Relaxed structures from a DFT study of interstitial Cu at the intrinsic stacking fault on (111) in AlSb (F-43m)

They can include metastable forms, forms that only their symmetry keeps from distorting, and reference structures, such as a clean host or a free molecule. Many lattices were held, and may come from another functional. Learned potentials proposed many of the starting structures, and made any amorphous part.

A periodic cell with the fault and a point defect at one site (96 Al, 1 Cu and 96 Sb atoms, charge +1), relaxed in r2SCAN:
193
Lattice="13.1117 -7.5701 0 0 15.1401 0 0 0 28.5801" pbc="T T T"
Sb 6.587 3.804 2.641
Sb 10.928 -3.784 2.653
Sb 4.367 -0.002 2.659
Sb 8.74 -0.004 2.654
Sb 13.109 0.001 2.655
Sb 2.18 3.785 2.659
Sb 10.93 3.785 2.654
Sb 4.365 7.573 2.654
Sb 8.742 7.575 2.654
Sb 13.103 7.566 2.654
Sb 2.186 11.358 2.653
Sb 6.554 11.354 2.655
Al 13.106 -5.055 3.545
Al 8.743 -5.042 3.542
Al 6.555 -1.264 3.54
Al 10.926 -1.264 3.543
Al 4.402 2.543 3.466
Al 8.752 2.516 3.539
Al 2.182 6.31 3.54
Al 6.554 6.323 3.539
Al 10.919 6.306 3.547
Al 0.004 10.095 3.542
Al 4.367 10.096 3.543
Al 2.175 13.879 3.545
Sb 13.089 -5.055 6.223
Sb 6.533 -1.293 6.223
Sb 10.915 -1.267 6.222
Sb 4.32 2.495 6.181
Sb 8.741 2.519 6.221
Sb 13.108 2.519 6.22
Sb 2.146 6.305 6.223
Sb 6.551 6.312 6.221
Sb 10.912 6.301 6.227
Sb 4.36 10.087 6.222
Sb 8.735 10.093 6.22
Sb 2.166 13.864 6.223
Al 8.736 -2.527 7.12
Al 13.085 -2.539 7.127
Al 2.137 1.234 7.13
Al 6.576 1.22 7.09
Al 10.93 1.254 7.11
Al 8.729 5.041 7.121
Al 13.093 5.037 7.123
Al 4.345 5.085 7.09
Al 2.178 8.83 7.12
Al 6.55 8.839 7.11
Al 10.908 8.822 7.123
Al 4.343 12.603 7.127
Cu 5.415 3.127 8.474
Sb 8.732 -2.52 9.795
Sb 13.09 -2.527 9.8
Sb 6.558 1.2 9.834
Sb 2.175 1.255 9.801
Sb 10.958 1.279 9.784
Sb 8.74 5.046 9.798
Sb 13.108 5.045 9.797
Sb 4.319 5.079 9.834
Sb 2.184 8.823 9.795
Sb 10.923 8.83 9.797
Sb 6.587 8.851 9.784
Sb 4.356 12.6 9.8
Al 6.551 -3.774 10.711
Al 10.911 -3.791 10.709
Al 4.33 -0.032 10.721
Al 8.826 -0.01 10.711
Al 2.138 3.766 10.721
Al 6.575 3.796 10.742
Al 10.928 3.791 10.71
Al 0.007 7.56 10.711
Al 4.404 7.648 10.711
Al 8.747 7.569 10.71
Al 13.098 7.562 10.709
Al 2.172 11.345 10.709
Sb 10.914 -3.793 13.389
Sb 4.354 -0.013 13.398
Sb 8.734 -0.003 13.388
Sb 13.102 -0.007 13.391
Sb 2.166 3.776 13.398
Sb 6.536 3.773 13.409
Sb 10.917 3.78 13.389
Sb 4.364 7.564 13.388
Sb 8.732 7.564 13.389
Sb 13.101 7.563 13.389
Sb 2.172 11.347 13.389
Sb 6.545 11.35 13.39
Al 8.731 -2.532 14.291
Al 13.093 -2.529 14.297
Al 6.541 1.243 14.293
Al 2.17 1.252 14.299
Al 10.92 1.259 14.294
Al 4.348 5.042 14.294
Al 8.735 5.043 14.291
Al 13.102 5.041 14.294
Al 2.174 8.826 14.291
Al 6.551 8.827 14.294
Al 10.917 8.825 14.294
Al 4.357 12.602 14.297
Sb 8.734 -2.527 16.973
Sb 13.103 -2.529 16.977
Sb 2.178 1.257 16.978
Sb 6.549 1.254 16.975
Sb 10.92 1.257 16.975
Sb 4.362 5.043 16.975
Sb 8.732 5.041 16.973
Sb 13.105 5.042 16.976
Sb 2.179 8.826 16.973
Sb 6.549 8.827 16.975
Sb 10.919 8.826 16.976
Sb 4.362 12.61 16.977
Al 10.918 -3.79 17.87
Al 4.364 -0.007 17.87
Al 8.736 -0.005 17.87
Al 13.106 -0.005 17.869
Al 2.177 3.781 17.87
Al 6.548 3.78 17.867
Al 10.919 3.781 17.868
Al 4.364 7.567 17.87
Al 8.735 7.565 17.868
Al 13.104 7.565 17.87
Al 2.177 11.349 17.87
Al 6.55 11.351 17.869
Sb 10.92 -3.789 20.542
Sb 4.366 -0.004 20.541
Sb 8.736 -0.004 20.542
Sb 13.107 -0.003 20.541
Sb 2.18 3.782 20.541
Sb 6.55 3.781 20.539
Sb 10.92 3.781 20.541
Sb 4.365 7.567 20.542
Sb 8.736 7.565 20.541
Sb 13.107 7.566 20.541
Sb 2.179 11.351 20.542
Sb 6.551 11.351 20.541
Al 13.107 -5.05 21.43
Al 6.551 -1.266 21.43
Al 10.922 -1.266 21.43
Al 4.365 2.519 21.43
Al 8.736 2.52 21.429
Al 13.106 2.52 21.43
Al 2.18 6.305 21.43
Al 6.55 6.304 21.429
Al 10.922 6.305 21.429
Al 4.366 10.091 21.431
Al 8.736 10.089 21.43
Al 2.18 13.875 21.43
Sb 13.108 -5.049 24.105
Sb 6.553 -1.265 24.105
Sb 10.924 -1.265 24.106
Sb 4.366 2.521 24.105
Sb 8.737 2.521 24.104
Sb 13.107 2.521 24.105
Sb 2.182 6.307 24.105
Sb 6.552 6.306 24.105
Sb 10.924 6.307 24.103
Sb 4.367 10.092 24.106
Sb 8.737 10.091 24.105
Sb 2.182 13.876 24.105
Al 8.738 -2.526 24.992
Al 13.11 -2.526 24.993
Al 2.181 1.259 24.991
Al 6.552 1.259 24.991
Al 10.923 1.259 24.992
Al 4.366 5.045 24.991
Al 8.739 5.045 24.988
Al 13.108 5.045 24.991
Al 2.181 8.831 24.992
Al 6.552 8.83 24.992
Al 10.923 8.83 24.991
Al 4.368 12.616 24.993
Sb 4.368 -2.523 27.671
Sb 8.739 -2.526 27.669
Sb 13.11 -2.524 27.671
Sb 2.18 1.259 27.67
Sb 6.553 1.26 27.669
Sb 10.923 1.26 27.67
Sb 4.367 5.047 27.669
Sb 8.743 5.049 27.664
Sb 13.108 5.045 27.668
Sb 2.181 8.832 27.669
Sb 6.552 8.831 27.67
Sb 10.923 8.831 27.668
Al 6.558 3.787 28.54
Al 10.925 -3.786 28.555
Al 4.367 0.001 28.554
Al 8.739 -0.003 28.554
Al 13.109 0 28.556
Al 2.183 3.782 28.554
Al 10.924 3.783 28.555
Al 4.366 7.571 28.554
Al 8.738 7.571 28.555
Al 13.106 7.568 28.555
Al 2.182 11.356 28.554
Al 6.553 11.355 28.556

A periodic cell with the fault and a point defect at one site (96 Al, 1 Cu and 96 Sb atoms, charge +1), relaxed in r2SCAN:
193
Lattice="13.1117 -7.5701 0 0 15.1401 0 0 0 28.5801" pbc="T T T"
Sb 6.561 -3.783 2.66
Sb 10.931 -3.781 2.658
Sb 0.003 0.002 2.662
Sb 4.374 0.002 2.659
Sb 8.744 0.003 2.659
Sb 2.189 3.787 2.659
Sb 6.56 3.787 2.66
Sb 10.931 3.788 2.662
Sb 0.004 7.573 2.66
Sb 4.374 7.572 2.659
Sb 8.746 7.573 2.662
Sb 2.191 11.357 2.658
Al 8.747 -5.043 3.549
Al 2.19 -1.26 3.548
Al 6.56 -1.259 3.548
Al 10.931 -1.258 3.547
Al 0.004 2.526 3.548
Al 4.375 2.526 3.548
Al 8.746 2.526 3.548
Al 2.189 6.311 3.548
Al 6.56 6.311 3.548
Al 0.006 10.097 3.549
Al 4.376 10.095 3.547
Al 10.931 6.311 3.551
Sb 8.75 -5.043 6.225
Sb 2.192 -1.258 6.224
Sb 6.562 -1.258 6.223
Sb 10.932 -1.256 6.223
Sb 0.006 2.527 6.224
Sb 4.377 2.528 6.224
Sb 8.749 2.528 6.223
Sb 2.191 6.313 6.223
Sb 6.563 6.313 6.223
Sb 10.933 6.313 6.226
Sb 0.008 10.099 6.225
Sb 4.378 10.096 6.223
Al 10.935 -6.305 7.114
Al 4.377 -2.52 7.108
Al 8.748 -2.519 7.11
Al 2.192 1.266 7.109
Al 6.564 1.266 7.108
Al 10.934 1.267 7.11
Al 0.006 5.052 7.108
Al 4.378 5.052 7.108
Al 8.748 5.051 7.11
Al 2.192 8.836 7.11
Al 6.564 8.837 7.11
Al 0.007 12.623 7.114
Sb 10.937 -6.305 9.792
Sb 4.377 -2.521 9.785
Sb 8.749 -2.518 9.787
Sb 2.195 1.268 9.788
Sb 6.568 1.268 9.784
Sb 10.936 1.268 9.787
Sb 0.005 5.052 9.785
Sb 4.381 5.055 9.784
Sb 8.749 5.052 9.787
Sb 2.193 8.836 9.787
Sb 6.566 8.838 9.787
Sb 0.008 12.625 9.792
Al 6.564 -3.779 10.679
Al 10.933 -3.781 10.679
Al 0.013 0.008 10.689
Al 4.384 0.004 10.668
Al 8.752 0.006 10.678
Al 2.195 3.796 10.668
Al 6.565 3.791 10.677
Al 10.934 3.791 10.681
Al 0.009 7.575 10.679
Al 4.381 7.578 10.679
Al 8.75 7.574 10.681
Al 2.192 11.359 10.679
Sb 6.565 -3.778 13.37
Sb 10.93 -3.781 13.369
Sb 0.018 0.011 13.39
Sb 4.405 -0.004 13.361
Sb 8.759 0.007 13.369
Sb 2.198 3.818 13.361
Sb 6.568 3.792 13.368
Sb 10.935 3.795 13.371
Sb 0.011 7.575 13.37
Sb 4.385 7.583 13.369
Sb 8.754 7.573 13.371
Sb 2.19 11.357 13.369
Al 2.231 1.289 14.193
Al 10.933 -6.3 14.272
Al 4.374 -2.526 14.263
Al 8.748 -2.516 14.267
Al 6.578 1.271 14.261
Al 10.941 1.271 14.266
Al -0.001 5.052 14.263
Al 4.389 5.062 14.261
Al 8.75 5.052 14.272
Al 2.195 8.835 14.267
Al 6.571 8.84 14.266
Al 0.01 12.619 14.272
Sb 2.141 1.237 16.917
Sb 8.74 -2.522 16.956
Sb 13.081 -2.52 16.956
Sb 6.566 1.263 16.954
Sb 10.933 1.263 16.955
Sb 8.737 5.044 16.962
Sb 13.103 5.036 16.96
Sb 4.377 5.056 16.954
Sb 2.186 8.83 16.957
Sb 6.561 8.837 16.955
Sb 10.913 8.83 16.96
Sb 4.358 12.589 16.956
Al 4.401 -0.038 17.824
Al 8.755 -0.002 17.847
Al 2.167 3.831 17.824
Al 4.376 7.583 17.847
Al 6.561 -3.784 17.857
Al 10.91 -3.795 17.866
Al 6.554 3.784 17.859
Al 10.918 3.781 17.861
Al 13.071 7.547 17.869
Al 0.004 7.575 17.857
Al 8.733 7.565 17.861
Al 2.169 11.346 17.866
Cu 3.282 1.895 19.189
Sb 6.558 -3.775 20.531
Sb 10.916 -3.782 20.538
Sb -0.001 -0.001 20.538
Sb 8.783 0.024 20.521
Sb 6.566 3.791 20.536
Sb 10.933 3.789 20.535
Sb 0.01 7.567 20.531
Sb 4.412 7.595 20.521
Sb 8.748 7.573 20.535
Sb 2.182 11.344 20.538
Sb 4.383 -0.053 20.569
Sb 2.146 3.822 20.569
Al 6.649 -1.264 21.439
Al 10.944 -1.265 21.441
Al 8.754 2.535 21.442
Al 13.109 2.52 21.44
Al 6.573 6.313 21.442
Al 10.924 6.307 21.441
Al 2.23 6.39 21.439
Al 4.377 10.11 21.441
Al 8.737 10.093 21.44
Al 13.076 -5.061 21.45
Al 4.401 2.541 21.473
Al 2.155 13.854 21.45
Sb 13.104 -5.047 24.117
Sb 6.555 -1.258 24.106
Sb 10.925 -1.259 24.11
Sb 4.359 2.517 24.131
Sb 8.743 2.527 24.111
Sb 13.11 2.521 24.11
Sb 2.188 6.305 24.106
Sb 6.56 6.308 24.111
Sb 10.927 6.309 24.111
Sb 4.372 10.091 24.111
Sb 8.738 10.093 24.11
Sb 2.182 13.872 24.117
Al 8.742 -2.525 25.003
Al 13.109 -2.52 25.002
Al 2.17 1.252 25.011
Al 6.563 1.263 25.004
Al 10.926 1.262 25.007
Al 8.744 5.048 25.008
Al 13.106 5.041 25.009
Al 4.375 5.052 25.004
Al 2.185 8.833 25.003
Al 6.557 8.831 25.007
Al 10.919 8.83 25.009
Al 4.372 12.612 25.002
Sb 10.927 -6.307 27.679
Sb 4.375 -2.522 27.674
Sb 8.742 -2.521 27.674
Sb 2.185 1.262 27.68
Sb 6.557 1.264 27.675
Sb 10.928 1.263 27.678
Sb 0.004 5.05 27.674
Sb 4.373 5.047 27.675
Sb 8.745 5.049 27.678
Sb 2.188 8.831 27.674
Sb 6.558 8.832 27.678
Sb 0.002 12.617 27.679
Al 6.559 -3.784 28.567
Al 10.929 -3.782 28.564
Al 0 0 28.57
Al 4.373 0.001 28.567
Al 8.743 0.002 28.567
Al 2.187 3.787 28.567
Al 6.56 3.787 28.567
Al 10.929 3.786 28.57
Al 0.002 7.573 28.567
Al 4.373 7.571 28.567
Al 8.743 7.572 28.57
Al 2.189 11.356 28.564

A periodic cell with the fault and a point defect at one site (96 Al, 1 Cu and 96 Sb atoms, charge +1), relaxed in r2SCAN:
193
Lattice="13.1117 -7.5701 0 0 15.1401 0 0 0 28.5801" pbc="T T T"
Sb 10.915 -3.779 2.647
Sb 4.369 0.001 2.652
Sb 8.738 0.003 2.653
Sb 13.109 0.004 2.657
Sb 2.182 3.789 2.652
Sb 6.555 3.789 2.653
Sb 10.923 3.786 2.656
Sb 4.368 7.573 2.656
Sb 8.736 7.57 2.657
Sb 13.107 7.571 2.652
Sb 2.182 11.353 2.653
Sb 6.552 11.356 2.653
Al 13.101 -5.04 3.518
Al 6.555 -1.261 3.537
Al 10.923 -1.258 3.54
Al 4.37 2.526 3.53
Al 8.738 2.525 3.543
Al 13.108 2.527 3.545
Al 2.183 6.311 3.54
Al 6.551 6.31 3.545
Al 10.922 6.309 3.54
Al 4.368 10.096 3.543
Al 8.736 10.094 3.54
Al 2.183 13.878 3.529
Sb 13.068 -5.023 6.197
Sb 6.558 -1.264 6.216
Sb 10.919 -1.255 6.219
Sb 4.378 2.53 6.213
Sb 8.735 2.525 6.222
Sb 13.107 2.526 6.226
Sb 2.184 6.312 6.22
Sb 6.55 6.309 6.225
Sb 10.921 6.305 6.22
Sb 4.365 10.096 6.222
Sb 8.73 10.095 6.219
Sb 2.182 13.866 6.212
Al 2.152 1.279 6.972
Al 4.378 -2.521 7.109
Al 8.741 -2.524 7.11
Al 13.107 -2.506 7.103
Al 6.557 1.253 7.109
Al 10.921 1.266 7.112
Al 4.364 5.05 7.113
Al 8.735 5.047 7.11
Al 13.104 5.05 7.113
Al 2.182 8.835 7.11
Al 6.549 8.833 7.112
Al 10.908 8.826 7.103
Sb 2.248 1.223 9.676
Sb 10.922 -6.307 9.783
Sb 8.744 -2.526 9.787
Sb 13.107 -2.525 9.783
Sb 6.574 1.254 9.788
Sb 10.935 1.259 9.789
Sb 4.39 5.038 9.797
Sb 8.75 5.045 9.787
Sb 2.19 8.821 9.787
Sb 6.56 8.824 9.789
Sb 0.016 12.6 9.797
Sb 4.385 12.601 9.787
Al 10.925 -3.787 10.684
Al 4.411 -0.025 10.692
Al 8.756 -0.006 10.693
Al 2.189 3.8 10.652
Al 6.576 3.773 10.687
Al 10.929 3.781 10.692
Al 0.005 7.569 10.692
Al 4.375 7.567 10.692
Al 8.742 7.563 10.692
Al 13.098 7.556 10.652
Al 2.205 11.34 10.687
Al 6.569 11.344 10.693
Cu 1.429 1.694 12.058
Sb 10.911 -3.779 13.371
Sb 4.372 -0.003 13.389
Sb 8.745 -0.001 13.379
Sb 13.106 0.004 13.379
Sb 2.164 3.824 13.418
Sb 6.585 3.768 13.371
Sb 10.929 3.79 13.378
Sb 4.366 7.562 13.378
Sb 8.732 7.569 13.379
Sb 13.065 7.564 13.418
Sb 2.214 11.334 13.371
Sb 6.558 11.35 13.379
Al 10.881 -6.277 14.308
Al 8.731 -2.519 14.292
Al 13.06 -2.504 14.308
Al 6.566 1.255 14.294
Al 10.924 1.265 14.291
Al 4.431 5.044 14.279
Al 8.751 5.053 14.296
Al 2.182 8.816 14.296
Al 6.549 8.829 14.291
Al 0.031 12.56 14.279
Al 4.38 12.607 14.294
Al 2.22 1.238 14.404
Sb 8.734 -2.52 16.973
Sb 13.096 -2.515 16.984
Sb 2.174 1.267 17.049
Sb 6.553 1.263 16.974
Sb 10.92 1.266 16.973
Sb 4.366 5.045 16.962
Sb 8.735 5.05 16.976
Sb 13.11 5.05 16.962
Sb 2.179 8.833 16.976
Sb 6.548 8.834 16.973
Sb 10.91 8.84 16.984
Sb 4.368 12.616 16.974
Al 6.553 -3.785 17.873
Al 10.913 -3.779 17.883
Al 4.383 -0.008 17.883
Al 8.739 0.001 17.873
Al 13.104 0.01 17.877
Al 2.176 3.812 17.881
Al 6.551 3.785 17.87
Al 10.921 3.788 17.867
Al 4.365 7.572 17.867
Al 8.727 7.571 17.877
Al 13.082 7.563 17.881
Al 2.183 11.357 17.87
Sb 6.551 -3.783 20.543
Sb 8.737 0.003 20.543
Sb 13.106 0.005 20.546
Sb 2.181 3.793 20.55
Sb 6.551 3.788 20.541
Sb 10.924 3.789 20.539
Sb 4.366 7.57 20.539
Sb 8.734 7.572 20.546
Sb 13.103 7.569 20.549
Sb 2.18 11.357 20.541
Sb 10.919 -3.781 20.55
Sb 4.368 0.001 20.551
Al 13.106 -5.043 21.434
Al 6.555 -1.261 21.437
Al 10.922 -1.257 21.438
Al 4.368 2.527 21.435
Al 8.738 2.527 21.431
Al 13.107 2.527 21.436
Al 2.18 6.316 21.439
Al 6.55 6.31 21.436
Al 10.917 6.309 21.439
Al 4.366 10.094 21.431
Al 8.734 10.095 21.438
Al 2.18 13.878 21.435
Sb 8.736 -5.044 24.11
Sb 13.108 -5.044 24.107
Sb 2.181 -1.259 24.108
Sb 6.553 -1.259 24.109
Sb 10.923 -1.258 24.11
Sb 4.367 2.527 24.108
Sb 8.738 2.527 24.105
Sb 13.108 2.527 24.108
Sb 2.182 6.313 24.11
Sb 6.551 6.311 24.108
Sb 10.921 6.31 24.11
Sb 4.367 10.095 24.105
Al 10.923 -6.306 24.996
Al 4.367 -2.522 24.995
Al 8.737 -2.52 24.996
Al 13.108 -2.52 24.996
Al 2.182 1.264 24.995
Al 6.553 1.265 24.995
Al 10.923 1.266 24.997
Al 4.367 5.05 24.997
Al 8.736 5.049 24.997
Al 13.108 5.049 24.997
Al 2.182 8.836 24.997
Al 6.551 8.834 24.997
Sb 10.922 -6.306 27.671
Sb 4.367 -2.522 27.669
Sb 8.736 -2.52 27.67
Sb 13.108 -2.52 27.671
Sb 2.182 1.264 27.67
Sb 6.553 1.265 27.67
Sb 10.924 1.265 27.672
Sb 8.738 5.049 27.672
Sb 13.108 5.049 27.672
Sb 4.367 5.05 27.672
Sb 2.182 8.834 27.672
Sb 6.552 8.834 27.672
Al 13.108 -7.568 28.555
Al 6.552 -3.783 28.557
Al 10.921 -3.781 28.552
Al 4.368 0.002 28.554
Al 8.738 0.003 28.557
Al 13.109 0.003 28.559
Al 2.182 3.788 28.555
Al 6.553 3.788 28.556
Al 10.923 3.787 28.559
Al 4.367 7.573 28.559
Al 8.737 7.572 28.559
Al 2.182 11.358 28.556

A periodic cell with the fault and a point defect at one site (96 Al, 1 Cu and 96 Sb atoms, charge +1), relaxed in r2SCAN:
193
Lattice="13.1117 -7.5701 0 0 15.1401 0 0 0 28.5801" pbc="T T T"
Sb 10.929 -3.789 2.66
Sb 0.004 -0.003 2.658
Sb 4.375 -0.005 2.656
Sb 8.746 -0.005 2.661
Sb 2.189 3.782 2.658
Sb 6.561 3.781 2.656
Sb 10.93 3.783 2.658
Sb 0.003 7.568 2.66
Sb 4.374 7.566 2.658
Sb 8.746 7.567 2.656
Sb 2.188 11.35 2.656
Sb 6.558 11.35 2.658
Al 6.56 -1.267 3.544
Al 10.931 -1.266 3.548
Al 0.003 2.52 3.544
Al 4.375 2.52 3.54
Al 8.746 2.52 3.545
Al 2.189 6.306 3.544
Al 6.562 6.306 3.54
Al 10.931 6.306 3.545
Al 0.003 10.092 3.547
Al 4.373 10.089 3.545
Al 8.743 10.09 3.547
Al 2.189 13.873 3.54
Sb 6.56 -1.267 6.221
Sb 10.929 -1.265 6.225
Sb 0.002 2.519 6.222
Sb 4.376 2.519 6.218
Sb 8.746 2.519 6.222
Sb 2.189 6.307 6.222
Sb 6.567 6.308 6.215
Sb 10.931 6.305 6.223
Sb 0.003 10.092 6.225
Sb 4.374 10.089 6.222
Sb 8.743 10.089 6.225
Sb 2.189 13.867 6.215
Al 8.744 -2.528 7.111
Al 2.19 1.25 7.088
Al 6.561 1.257 7.104
Al 10.931 1.259 7.11
Al 0.004 5.043 7.105
Al 4.382 5.047 7.088
Al 8.747 5.042 7.108
Al 2.188 8.83 7.11
Al 6.557 8.828 7.112
Al 10.928 8.828 7.11
Al 0.003 12.615 7.112
Al 4.375 12.612 7.108
Sb 8.745 -2.526 9.788
Sb 2.192 1.224 9.768
Sb 6.564 1.256 9.782
Sb 10.929 1.258 9.788
Sb -0.001 5.046 9.79
Sb 8.751 5.043 9.786
Sb 4.407 5.058 9.767
Sb 2.186 8.833 9.789
Sb 6.557 8.827 9.791
Sb 10.925 8.829 9.789
Sb 0.003 12.617 9.791
Sb 4.377 12.608 9.786
Al 2.22 3.765 10.543
Al 10.925 -3.791 10.685
Al 4.386 -0.011 10.676
Al 8.746 -0.004 10.684
Al 6.573 3.775 10.676
Al 10.932 3.781 10.685
Al 0.004 7.573 10.685
Al 4.368 7.574 10.687
Al 8.74 7.565 10.684
Al 13.106 7.569 10.688
Al 2.188 11.357 10.684
Al 6.561 11.351 10.685
Sb 2.111 3.828 13.259
Sb 10.902 -3.779 13.375
Sb 4.37 0.003 13.367
Sb 8.735 0.003 13.372
Sb 13.093 0.017 13.375
Sb 6.553 3.783 13.367
Sb 10.917 3.794 13.374
Sb 4.352 7.583 13.383
Sb 8.728 7.571 13.373
Sb 13.091 7.58 13.384
Sb 2.177 11.365 13.372
Sb 6.543 11.358 13.374
Al 2.179 1.253 14.243
Al 4.377 5.058 14.242
Al 8.721 -2.517 14.281
Al 13.064 -2.496 14.282
Al 6.553 1.262 14.271
Al 10.91 1.274 14.281
Al 13.104 5.05 14.278
Al 8.734 5.053 14.28
Al 2.164 8.845 14.275
Al 6.549 8.836 14.279
Al 10.903 8.842 14.276
Al 4.36 12.619 14.279
Cu 2.921 3.37 15.648
Sb 8.736 -2.522 16.967
Sb 13.108 -2.521 16.978
Sb 2.203 1.228 17.007
Sb 6.57 1.253 16.957
Sb 10.923 1.267 16.967
Sb 8.746 5.047 16.966
Sb 4.413 5.053 17.009
Sb 6.549 8.828 16.964
Sb 10.893 8.848 16.959
Sb 2.155 8.853 16.958
Sb 0.001 12.626 16.964
Sb 4.373 12.613 16.966
Al 10.913 -3.78 17.876
Al 4.419 -0.018 17.886
Al 8.75 -0.005 17.873
Al 13.101 0.01 17.875
Al 6.597 3.751 17.887
Al 10.93 3.788 17.872
Al 4.336 7.627 17.862
Al 8.727 7.564 17.875
Al 13.048 7.574 17.861
Al 2.184 11.372 17.875
Al 6.556 11.352 17.871
Al 2.148 3.809 17.994
Sb 10.926 -3.784 20.545
Sb 0.008 0.001 20.532
Sb 8.744 -0.002 20.543
Sb 13.109 -0.001 20.545
Sb 10.931 3.784 20.542
Sb 4.373 7.563 20.533
Sb 8.746 7.57 20.544
Sb 2.187 11.351 20.543
Sb 6.559 11.35 20.542
Sb 4.38 -0.01 20.552
Sb 2.196 3.778 20.626
Sb 6.57 3.781 20.553
Al 6.567 -1.27 21.444
Al 10.927 -1.262 21.442
Al 8.754 2.517 21.444
Al 6.563 6.308 21.436
Al 10.931 6.306 21.433
Al 0.002 10.093 21.439
Al 4.374 10.09 21.433
Al 8.742 10.091 21.439
Al 2.189 13.872 21.435
Al 13.095 -5.057 21.451
Al 4.402 2.505 21.456
Al 2.185 6.328 21.451
Sb 8.744 -5.05 24.111
Sb 2.187 -1.264 24.107
Sb 6.561 -1.266 24.114
Sb 10.928 -1.264 24.113
Sb 0 2.519 24.12
Sb 4.379 2.518 24.123
Sb 8.747 2.52 24.114
Sb 2.188 6.309 24.12
Sb 6.558 6.307 24.107
Sb 10.932 6.308 24.106
Sb 0.003 10.091 24.111
Sb 4.373 10.088 24.106
Al 8.745 -2.528 25.005
Al 2.189 1.257 25.004
Al 6.565 1.255 25.008
Al 10.932 1.259 25.005
Al 0.001 5.046 25.004
Al 4.376 5.046 25.004
Al 8.746 5.045 24.997
Al 2.188 8.833 25.006
Al 6.558 8.83 25.001
Al 10.926 8.828 25.006
Al 0.003 12.614 25
Al 4.373 12.612 24.997
Sb 8.745 -2.528 27.678
Sb 2.189 1.258 27.676
Sb 6.562 1.257 27.679
Sb 10.93 1.259 27.677
Sb 0.003 5.044 27.677
Sb 4.375 5.044 27.676
Sb 8.745 5.045 27.671
Sb 2.188 8.829 27.677
Sb 6.559 8.828 27.674
Sb 10.929 8.828 27.677
Sb 0.003 12.614 27.673
Sb 4.373 12.612 27.671
Al 10.93 -3.788 28.566
Al 0.003 -0.003 28.563
Al 4.375 -0.005 28.562
Al 8.747 -0.005 28.567
Al 2.189 3.782 28.563
Al 6.561 3.782 28.562
Al 10.93 3.783 28.562
Al 0.004 7.567 28.566
Al 4.374 7.567 28.563
Al 8.744 7.567 28.562
Al 2.188 11.352 28.562
Al 6.558 11.351 28.562
